Calculated properties

formula & symmetry & system & method & remark & highest phonon wavenumber at q = 0 (without LO–TO splitting) [cm^-1] \\
\hline
Ca$_{2}$BiSb$_{2}$ & Immm & - & optB88-vdW & without LO-TO splitting & 174 \\
Hf$_{2}$V$_{3}$Cr & R$\bar{3}$m & - & HSE06 & without LO-TO splitting & 266 \\
Ti3ReNi2 & P4/mmm & +3% uniaxial strain along [100] & MACE-MPA-0 (machine-learned potential) & without LO-TO splitting & 270 \\
Fr$_{2}$CuAgTiS$_{4}$ & C222 & - & HSE06 & without LO-TO splitting & 426 \\
Ga4AlP2As3 & R3m & +3% biaxial strain in the (0001) plane, other dimensions held & SevenNet-l3i5 (machine-learned potential) & without LO-TO splitting & 355 \\
BaAg2PtAu & I4mm & - & MACE-MPA-0 (machine-learned potential) & without LO-TO splitting & 129 \\
Rb$_{2}$NaZnF$_{6}$ & Fm$\bar{3}$m & - & SevenNet-0 (machine-learned potential) & without LO-TO splitting & 374 \\
double perovskite Ba$_{2}$LuTaO$_{6}$ & - & - & r2SCAN & doubtful: the cell's symmetry or starting geometry may have kept it from a lower structure; without LO-TO splitting & 825 \\